Simulation summary

Within MS2, a neutral N vacancy in MoN (space group P63/mmc, No. 194) (nitrogen-rich, 32 atoms/cell) (remark: doubtful: it includes the strain energy of another functional's geometry) is found to have an energy of formation of 1.4 eV.

Within r²SCAN+D3(BJ), Rh substituting for W in 2H-WSe2 (x_Rh = 25%) is found to have a computed ε(lowest unoccupied) − ε(highest occupied) of 0.000 eV.